Simulation summary

crystal	space group	case	functional	remark	result
Sn2Ge2SeS2Te	P1	-	DFT-PBE	-	calculated band gap 0.34 eV
MoWTe$_4$	-	nanosheet	hybrid DFT (HSE06)	-	ionization energy 5.11 eV
Al$_2$GaN$_3$	#21	at a pressure of 2.5 GPa	DFT (r2SCAN)	-	hole mass (harmonic mean over directions) 0.640 m_e
CaGa2SnO6	R-3	at 3 GPa	DFT-PBEsol	-	volume 12.6 Å³/atom
In2AlAsSb2	I-4m2	-	DFT (LDA)	-	formation energy -0.16 eV/atom
BiSb3Zr4O14	R-3m	-	MACE-MPA-0+D3(BJ) (machine-learned potential)	-	shear modulus (Hill average) 72.61 GPa; Young's modulus (Hill average) 190.4 GPa; elastic constant C11 263.1 GPa; elastic constant C12 119.6 GPa; elastic constant C13 121.3 GPa; elastic constant C33 261.5 GPa
MoWN$_2$	#156	+0.75% isotropic strain within the (0001) plane	DFT-PBE	-	lattice constant a 5.781 Å; lattice constant c 5.701 Å; density 12.39 g/cm³; mean distance to the nearest neighbour 2.167 Å; shortest distance from N to its first shell of neighbours 2.146 Å; longest distance from N to its first shell of neighbours 2.245 Å
TiTa2V5C4	P3m1	-1.5% biaxial strain in the (0001) plane	MACE-MPA-0 (machine-learned potential)	-	volume 11.7 Å³/atom
ZnHg$_2$STe$_2$	#156	-	Stillinger-Weber (force field)	-	shear modulus (Hill average) 14.76 GPa; Young's modulus (Hill average) 40.50 GPa; elastic constant C11 66.86 GPa; elastic constant C12 42.13 GPa; elastic constant C13 42.96 GPa; elastic constant C33 89.31 GPa
WSTe	P-6m2	-	DFT (LDA)	doubtful: the gap is so narrow that the bands may be crossed or inverted	calculated smallest direct gap 0.313 eV
Al$_3$As$_2$Sb	#156	-	DFT-PBE	-	lattice constant a 4.171 Å; lattice constant c 10.24 Å; density 3.796 g/cm³; mean distance to the nearest neighbour 2.516 Å
In$_2$AgAu$_2$	#156	+3% isotropic strain within the (0001) plane	PBE+D3(BJ)	-	lattice constant a 3.136 Å; lattice constant c 24.13 Å; density 11.82 g/cm³; mean distance to the nearest neighbour 2.916 Å; shortest distance from Au to its first shell of neighbours 2.834 Å; longest distance from Au to its first shell of neighbours 3.136 Å